DFT results

| compound | system | functional | remark | result |
|---|---|---|---|---|
| InGaZnO4 (amorphous, low density, 4.75 g/cm³) | O atom (neighbours Ga at 1.95 Å (which has 4 O), In at 2.15 Å (5 O), In at 2.16 Å (5 O), In at 2.62 Å (6 O)), quenched sample no. 5, free of defects, convolved with a 1 eV broadening function, energies calibrated on the observed peak of ZnO | LAK with a full core hole on r2SCAN geometries | not checked against measurements; a learned potential made the glass | O K-edge absorption intensity at the top of peak 1 of 2 (as a cross section) 1.34 Mb; O K-edge absorption cross section at the 2nd of 2 peaks 0.55 Mb |
| amorphous In-Zn oxide (In:Zn = 5:1) | O atom (neighbours Zn at 1.93 Å (which has 4 O), In at 2.12 Å (6 O), In at 2.15 Å (6 O), Zn at 2.16 Å (5 O)), defect-free, quenched sample 7, 1 eV broadening, energy scale calibrated to ZnO's measured peak | r2SCAN with half a core hole | not checked against measurements; a learned potential made the glass | O K-edge absorption intensity at the top of peak 1 of 3 (as a cross section) 0.85 Mb; O K-edge absorption cross section at the 2nd of 3 peaks 0.92 Mb; σ_peak (O K-edge XAS, peak 3 of 3) 0.89 Mb |
| a-In-Zn-O (cation ratio In:Zn = 1:3) | O atom (neighbours Zn at 1.91 Å (which has 4 O), Zn at 1.91 Å (4 O), In at 2.05 Å (6 O)), quenched sample no. 6, free of defects, convolved with a 1 eV broadening function, energies calibrated on the observed peak of ZnO | LAK with a full core hole on r2SCAN geometries | not checked against measurements; a learned potential made the glass | O K-edge absorption intensity at the top of peak 1 of 2 (as a cross section) 0.61 Mb; O K-edge absorption cross section at the 2nd of 2 peaks 0.85 Mb |
| a-In-Zn-O (cation ratio In:Zn = 1:1) | O atom (neighbours Zn at 1.90 Å (which has 4 O), Zn at 1.98 Å (4 O), Zn at 2.00 Å (4 O), In at 2.13 Å (5 O)), quenched sample no. 7, free of defects, convolved with a 1 eV broadening function, energies calibrated on the observed peak of ZnO | r2SCAN with a full core hole | not checked against measurements; a learned potential made the glass | O K-edge absorption intensity at the top of peak 1 of 3 (as a cross section) 0.94 Mb; O K-edge absorption cross section at the 2nd of 3 peaks 1.05 Mb; σ_peak (O K-edge XAS, peak 3 of 3) 0.44 Mb |
| amorphous In-Ga oxide (In:Ga = 2:1) | O atom (neighbours In at 2.17 Å (which has 5 O), In at 2.18 Å (6 O), In at 2.18 Å (5 O), In at 2.29 Å (6 O)), defect-free, quenched sample 7, 1 eV broadening, energy scale calibrated to ZnO's measured peak | LAK with a full core hole on r2SCAN geometries | not checked against measurements; a learned potential made the glass | O K-edge absorption intensity at the top of peak 1 of 2 (as a cross section) 1.35 Mb; O K-edge absorption cross section at the 2nd of 2 peaks 0.82 Mb |
| In-Ga-Zn oxide (amorphous, 3:1:2 metal atomic ratio) | O atom (neighbours Zn at 1.87 Å (which has 4 O), Ga at 1.97 Å (5 O), In at 2.13 Å (6 O), In at 2.34 Å (7 O)), quenched sample no. 6, free of defects, convolved with a 1 eV broadening function, energies calibrated on the observed peak of ZnO | r2SCAN with half a core hole | not checked against measurements; a learned potential made the glass | O K-edge absorption intensity at the top of peak 1 of 3 (as a cross section) 1.29 Mb; O K-edge absorption cross section at the 2nd of 3 peaks 0.56 Mb; σ_peak (O K-edge XAS, peak 3 of 3) 0.59 Mb |
| a-In-Zn-O (cation ratio In:Zn = 2:1) | O atom (of a hydroxyl; neighbours Zn at 2.04 Å (which has 4 O), In at 2.21 Å (6 O), In at 2.27 Å (5 O); H at 0.981 Å; 0.98 Å from the defect) at interstitial H (charge +1; as a hydroxyl; nearest metals Zn at 2.4 Å, Zn at 2.5 Å, In at 2.6 Å, In at 2.7 Å and In at 2.9 Å), spectral broadening 1 eV, measured ZnO peak used as the energy calibration standard | r2SCAN with a full core hole | not checked against measurements; a learned potential made the glass | O K-edge absorption intensity at the top of peak 1 of 2 (as a cross section) 1.32 Mb; O K-edge absorption cross section at the 2nd of 2 peaks 0.32 Mb |
| amorphous-phase In2O3 | O atom (neighbours In at 2.11 Å (which has 6 O), In at 2.14 Å (5 O), In at 2.15 Å (6 O), In at 2.25 Å (6 O)), quenched sample no. 6, free of defects, convolved with a 1 eV broadening function, energies calibrated on the observed peak of ZnO | r2SCAN with a full core hole | not checked against measurements; a learned potential made the glass | O K-edge absorption intensity at the top of peak 1 of 2 (as a cross section) 1.32 Mb; O K-edge absorption cross section at the 2nd of 2 peaks 0.70 Mb |
| In-Ga-Zn oxide (amorphous, 1:4:1 metal atomic ratio) | O atom (neighbours Ga at 1.83 Å (which has 4 O), Ga at 1.97 Å (5 O), In at 2.16 Å (5 O); 3.82 Å from the defect) at an O vacancy (charge 0; the missing O was bonded to 1 Ga and 2 Zn; nearest metals Zn at 1.5 Å, Ga at 1.7 Å, Zn at 1.9 Å, Ga at 3.2 Å and In at 3.6 Å), spectral broadening 1 eV, measured ZnO peak used as the energy calibration standard | r2SCAN with half a core hole | not checked against measurements; a learned potential made the glass; includes a lasting rearrangement of the glass | O K-edge absorption intensity at the top of peak 1 of 2 (as a cross section) 1.16 Mb; O K-edge absorption cross section at the 2nd of 2 peaks 1.04 Mb |
| In-Ga-Zn oxide (amorphous, 1:3:6 metal atomic ratio) | O atom (neighbours Ga at 1.82 Å (which has 4 O), Zn at 1.98 Å (4 O), In at 2.06 Å (4 O)), quenched sample no. 7, free of defects, convolved with a 1 eV broadening function, energies calibrated on the observed peak of ZnO | LAK with a full core hole on r2SCAN geometries | not checked against measurements; a learned potential made the glass | O K-edge absorption intensity at the top of peak 1 of 3 (as a cross section) 0.90 Mb; O K-edge absorption cross section at the 2nd of 3 peaks 1.14 Mb; σ_peak (O K-edge XAS, peak 3 of 3) 0.69 Mb |
| a-In-Zn-O (cation ratio In:Zn = 1:2) | mean spectrum of 56 random O atoms, pristine, broadened by 1 eV, energies aligned to the experimental peak of ZnO | r2SCAN with half a core hole | not checked against measurements; a learned potential made the glass | O K-edge absorption intensity at the top of peak 1 of 2 (as a cross section) 0.95 Mb; O K-edge absorption cross section at the 2nd of 2 peaks 0.92 Mb |
| In-Ga-Zn oxide (amorphous, 2:3:1 metal atomic ratio) | O atom (neighbours Ga at 1.88 Å (which has 4 O), Zn at 1.94 Å (4 O), In at 2.33 Å (5 O); 1.53 Å from the defect) at an O vacancy (charge +2; the missing O was bonded to 2 In, 1 Ga and 1 Zn; nearest metals Ga at 1.7 Å, Zn at 2.1 Å, In at 2.4 Å, In at 2.5 Å and In at 3.5 Å), spectral broadening 1 eV, measured ZnO peak used as the energy calibration standard | r2SCAN with a full core hole | not checked against measurements; a learned potential made the glass; includes a lasting rearrangement of the glass | maximum cross section σ_max of the sole O K-edge absorption peak 1.26 Mb |
| amorphous Ga-Zn oxide (Ga:Zn = 1:5) | O atom (neighbours Zn at 1.95 Å (which has 4 O), Zn at 1.97 Å (4 O), Zn at 1.98 Å (4 O), Zn at 1.99 Å (4 O)), defect-free, quenched sample 4, 1 eV broadening, energy scale calibrated to ZnO's measured peak | LAK with a full core hole on r2SCAN geometries | not checked against measurements; a learned potential made the glass | O K-edge absorption intensity at the top of peak 1 of 4 (as a cross section) 0.98 Mb; O K-edge absorption cross section at the 2nd of 4 peaks 0.95 Mb; σ_peak (O K-edge XAS, peak 3 of 4) 0.39 Mb; peak absorption cross section σ_peak at the oxygen K edge (4th peak out of 4) 0.42 Mb |
| In-Ga-Zn oxide (amorphous, 10:1:1 metal atomic ratio) | O atom (neighbours Ga at 1.90 Å (which has 4 O), In at 2.15 Å (5 O), In at 2.17 Å (5 O)), quenched sample no. 7, free of defects, convolved with a 1 eV broadening function, energies calibrated on the observed peak of ZnO | LAK with a full core hole on r2SCAN geometries | not checked against measurements; a learned potential made the glass | O K-edge absorption intensity at the top of peak 1 of 3 (as a cross section) 0.95 Mb; O K-edge absorption cross section at the 2nd of 3 peaks 0.84 Mb; σ_peak (O K-edge XAS, peak 3 of 3) 0.38 Mb |
| In-Ga-Zn oxide (amorphous, 1:2:1 metal atomic ratio) | O atom (neighbours Ga at 1.85 Å (which has 4 O), Ga at 1.87 Å (4 O), Zn at 1.94 Å (3 O); 2.62 Å from the defect) at an O vacancy (charge 0; the missing O was bonded to 2 In, 1 Ga and 1 Zn; nearest metals Zn at 1.7 Å, In at 2.1 Å, In at 2.1 Å, Ga at 2.5 Å and In at 3.3 Å), spectral broadening 1 eV, measured ZnO peak used as the energy calibration standard | r2SCAN with a full core hole | not checked against measurements; a learned potential made the glass | O K-edge absorption intensity at the top of peak 1 of 4 (as a cross section) 1.06 Mb; O K-edge absorption cross section at the 2nd of 4 peaks 1.09 Mb; σ_peak (O K-edge XAS, peak 3 of 4) 0.36 Mb; peak absorption cross section σ_peak at the oxygen K edge (4th peak out of 4) 0.43 Mb |
| a-Ga-Zn-O (cation ratio Ga:Zn = 5:1) | O atom (neighbours Ga at 1.85 Å (which has 4 O), Ga at 1.92 Å (4 O), Ga at 1.99 Å (4 O); 2.22 Å from the defect) at an O vacancy (charge +2; the missing O was bonded to 4 Ga; nearest metals Ga at 1.9 Å, Ga at 2.1 Å, Ga at 2.2 Å, Ga at 2.4 Å and Ga at 3.6 Å), spectral broadening 1 eV, measured ZnO peak used as the energy calibration standard | r2SCAN with a full core hole | not checked against measurements; a learned potential made the glass | O K-edge absorption intensity at the top of peak 1 of 2 (as a cross section) 1.44 Mb; O K-edge absorption cross section at the 2nd of 2 peaks 0.81 Mb |
| In-Ga-Zn oxide (amorphous, 2:1:2 metal atomic ratio) | O atom (neighbours Zn at 1.86 Å (which has 4 O), Zn at 1.89 Å (4 O), In at 2.10 Å (6 O)), quenched sample no. 6, free of defects, convolved with a 1 eV broadening function, energies calibrated on the observed peak of ZnO | r2SCAN with half a core hole | not checked against measurements; a learned potential made the glass | O K-edge absorption intensity at the top of peak 1 of 3 (as a cross section) 0.88 Mb; O K-edge absorption cross section at the 2nd of 3 peaks 0.86 Mb; σ_peak (O K-edge XAS, peak 3 of 3) 0.54 Mb |
| amorphous Ga2O3 | O atom (neighbours Ga at 1.89 Å (which has 4 O), Ga at 1.91 Å (4 O), Ga at 2.01 Å (5 O); 1.68 Å from the defect) at an O vacancy (charge +2; the missing O was bonded to 3 Ga; nearest metals Ga at 1.6 Å, Ga at 2.0 Å, Ga at 2.1 Å, Ga at 3.6 Å and Ga at 3.6 Å), 1 eV broadening, energy scale calibrated to ZnO's measured peak | r2SCAN with half a core hole | not checked against measurements; a learned potential made the glass; includes a lasting rearrangement of the glass | O K-edge absorption intensity at the top of peak 1 of 3 (as a cross section) 1.36 Mb; O K-edge absorption cross section at the 2nd of 3 peaks 0.64 Mb; σ_peak (O K-edge XAS, peak 3 of 3) 0.45 Mb |
| amorphous In-Ga-Zn oxide (In:Ga:Zn = 2:1:3) | O atom (neighbours Zn at 2.03 Å (which has 4 O), In at 2.10 Å (5 O), Zn at 2.17 Å (5 O), In at 2.17 Å (6 O); 3.36 Å from the defect) at an O vacancy (charge 0; the missing O was bonded to 2 In and 2 Zn; nearest metals Zn at 1.4 Å, In at 1.8 Å, Zn at 1.9 Å, In at 2.5 Å and In at 3.5 Å), 1 eV broadening, energy scale calibrated to ZnO's measured peak | r2SCAN with half a core hole | not checked against measurements; a learned potential made the glass | O K-edge absorption intensity at the top of peak 1 of 3 (as a cross section) 0.91 Mb; O K-edge absorption cross section at the 2nd of 3 peaks 0.84 Mb; σ_peak (O K-edge XAS, peak 3 of 3) 0.90 Mb |
| a-Ga-Zn-O (cation ratio Ga:Zn = 2:1) | O atom (neighbours Ga at 1.88 Å (which has 4 O), Ga at 1.91 Å (4 O), Zn at 1.93 Å (3 O); 2.98 Å from the defect) at an O vacancy (charge +2; the missing O was bonded to 2 Ga and 1 Zn; nearest metals Zn at 2.6 Å, Zn at 3.0 Å, Ga at 3.1 Å, Ga at 3.2 Å and Ga at 3.6 Å), spectral broadening 1 eV, measured ZnO peak used as the energy calibration standard | r2SCAN with half a core hole | not checked against measurements; a learned potential made the glass | O K-edge absorption intensity at the top of peak 1 of 3 (as a cross section) 1.30 Mb; O K-edge absorption cross section at the 2nd of 3 peaks 1.16 Mb; σ_peak (O K-edge XAS, peak 3 of 3) 0.58 Mb |
| In-Ga-Zn oxide (amorphous, 1:1:2 metal atomic ratio) | O atom (of a hydroxyl; neighbours Zn at 1.96 Å (which has 4 O), Zn at 2.00 Å (5 O), In at 2.29 Å (6 O); H at 1.020 Å; 1.02 Å from the defect) at interstitial H (charge +1; as a hydroxyl; nearest metals Zn at 2.4 Å, Zn at 2.4 Å, Zn at 2.5 Å, In at 2.7 Å and Zn at 2.8 Å), spectral broadening 1 eV, measured ZnO peak used as the energy calibration standard | LAK with a full core hole on r2SCAN geometries | not checked against measurements; a learned potential made the glass; includes a lasting rearrangement of the glass | O K-edge absorption intensity at the top of peak 1 of 2 (as a cross section) 0.66 Mb; O K-edge absorption cross section at the 2nd of 2 peaks 1.46 Mb |
| amorphous In-Ga oxide (In:Ga = 3:1) | O atom (of a hydroxyl; neighbours In at 2.24 Å (which has 6 O), In at 2.40 Å (6 O), In at 2.47 Å (6 O); H at 0.977 Å; 0.98 Å from the defect) at interstitial H (charge +1; as a hydroxyl; nearest metals In at 2.4 Å, In at 2.6 Å, In at 2.6 Å, In at 2.8 Å and In at 2.9 Å), 1 eV broadening, energy scale calibrated to ZnO's measured peak | LAK with a full core hole on r2SCAN geometries | not checked against measurements; a learned potential made the glass | O K-edge absorption intensity at the top of peak 1 of 4 (as a cross section) 0.95 Mb; O K-edge absorption cross section at the 2nd of 4 peaks 1.07 Mb; σ_peak (O K-edge XAS, peak 3 of 4) 0.70 Mb; peak absorption cross section σ_peak at the oxygen K edge (4th peak out of 4) 0.35 Mb |
| In-Ga-Zn oxide (amorphous, 1:3:2 metal atomic ratio) | O atom (neighbours Ga at 1.92 Å (which has 4 O), Ga at 1.99 Å (4 O), Ga at 2.07 Å (5 O), Zn at 2.16 Å (4 O)), quenched sample no. 5, free of defects, convolved with a 1 eV broadening function, energies calibrated on the observed peak of ZnO | r2SCAN with half a core hole | not checked against measurements; a learned potential made the glass | O K-edge absorption intensity at the top of peak 1 of 2 (as a cross section) 1.29 Mb; O K-edge absorption cross section at the 2nd of 2 peaks 1.30 Mb |
| In-Ga-Zn oxide (amorphous, 3:2:1 metal atomic ratio) | O atom (neighbours Zn at 1.94 Å (which has 4 O), In at 2.09 Å (5 O), In at 2.10 Å (5 O)), quenched sample no. 2, free of defects, convolved with a 1 eV broadening function, energies calibrated on the observed peak of ZnO | LAK with a full core hole on r2SCAN geometries | not checked against measurements; a learned potential made the glass | O K-edge absorption intensity at the top of peak 1 of 3 (as a cross section) 1.05 Mb; O K-edge absorption cross section at the 2nd of 3 peaks 0.63 Mb; σ_peak (O K-edge XAS, peak 3 of 3) 0.36 Mb |
| In-Ga-Zn oxide (amorphous, 5:1:3 metal atomic ratio) | O atom (neighbours Zn at 1.98 Å (which has 4 O), In at 2.10 Å (5 O), In at 2.26 Å (5 O), In at 2.28 Å (5 O)), quenched sample no. 5, free of defects, convolved with a 1 eV broadening function, energies calibrated on the observed peak of ZnO | r2SCAN with a full core hole | not checked against measurements; a learned potential made the glass | O K-edge absorption intensity at the top of peak 1 of 2 (as a cross section) 1.15 Mb; O K-edge absorption cross section at the 2nd of 2 peaks 0.70 Mb |
| a-Ga-Zn-O (cation ratio Ga:Zn = 1:1) | O atom (neighbours Ga at 1.93 Å (which has 4 O), Zn at 1.94 Å (4 O), Ga at 2.00 Å (3 O), Zn at 2.07 Å (4 O); 1.7 Å from the defect) at an O vacancy (charge 0; the missing O was bonded to 2 Ga and 1 Zn; nearest metals Ga at 1.4 Å, Zn at 1.8 Å, Ga at 2.0 Å, Zn at 3.1 Å and Zn at 3.2 Å), spectral broadening 1 eV, measured ZnO peak used as the energy calibration standard | r2SCAN with a full core hole | not checked against measurements; a learned potential made the glass | O K-edge absorption intensity at the top of peak 1 of 3 (as a cross section) 1.10 Mb; O K-edge absorption cross section at the 2nd of 3 peaks 1.11 Mb; σ_peak (O K-edge XAS, peak 3 of 3) 0.57 Mb |
| a-In-Zn-O (cation ratio In:Zn = 1:5) | O atom (neighbours Zn at 1.92 Å (which has 4 O), Zn at 1.95 Å (3 O), Zn at 2.04 Å (4 O), Zn at 2.08 Å (4 O); 3.32 Å from the defect) at an O vacancy (charge 0; the missing O was bonded to 1 In and 3 Zn; nearest metals Zn at 1.7 Å, In at 1.8 Å, Zn at 2.1 Å, Zn at 2.2 Å and Zn at 3.2 Å), spectral broadening 1 eV, measured ZnO peak used as the energy calibration standard | r2SCAN with half a core hole | not checked against measurements; a learned potential made the glass; includes a lasting rearrangement of the glass | O K-edge absorption intensity at the top of peak 1 of 2 (as a cross section) 1.14 Mb; O K-edge absorption cross section at the 2nd of 2 peaks 0.59 Mb |
| a-Ga-Zn-O (cation ratio Ga:Zn = 1:2) | O atom (neighbours Zn at 1.90 Å (which has 4 O), Zn at 1.93 Å (4 O), Zn at 1.98 Å (4 O), Zn at 2.08 Å (4 O)), defect-free melt-quenched model 7, after rearrangement to a lower-energy configuration, 1 eV broadening, energies calibrated against the measured peak of ZnO | r2SCAN with half a core hole | not checked against measurements; a learned potential made the glass | O K-edge absorption intensity at the top of peak 1 of 3 (as a cross section) 1.01 Mb; O K-edge absorption cross section at the 2nd of 3 peaks 1.07 Mb; σ_peak (O K-edge XAS, peak 3 of 3) 0.68 Mb |
| In-Ga-Zn oxide (amorphous, 5:1:6 metal atomic ratio) | O atom (neighbours Zn at 1.96 Å (which has 5 O), In at 2.09 Å (5 O), In at 2.14 Å (5 O), In at 2.40 Å (6 O)), defect-free melt-quenched model 7, after rearrangement to a lower-energy configuration, 1 eV broadening, energies calibrated against the measured peak of ZnO | r2SCAN with a full core hole | not checked against measurements; a learned potential made the glass | O K-edge absorption intensity at the top of peak 1 of 5 (as a cross section) 0.78 Mb; O K-edge absorption cross section at the 2nd of 5 peaks 0.76 Mb; σ_peak (O K-edge XAS, peak 3 of 5) 0.63 Mb; peak absorption cross section σ_peak at the oxygen K edge (4th peak out of 5) 0.45 Mb; peak absorption cross section σ_peak at the oxygen K edge (5th peak out of 5) 0.36 Mb |
| amorphous In-Ga oxide (In:Ga = 1:2) | O atom (neighbours Ga at 1.90 Å (which has 5 O), In at 2.04 Å (6 O), In at 2.07 Å (5 O); 3.62 Å from the defect) at an O vacancy (charge 0; the missing O was bonded to 1 In and 2 Ga; nearest metals Ga at 1.4 Å, Ga at 2.0 Å, In at 2.1 Å, Ga at 3.4 Å and Ga at 3.4 Å), 1 eV broadening, energy scale calibrated to ZnO's measured peak | r2SCAN with a full core hole | not checked against measurements; a learned potential made the glass | O K-edge absorption intensity at the top of peak 1 of 2 (as a cross section) 0.74 Mb; O K-edge absorption cross section at the 2nd of 2 peaks 1.14 Mb |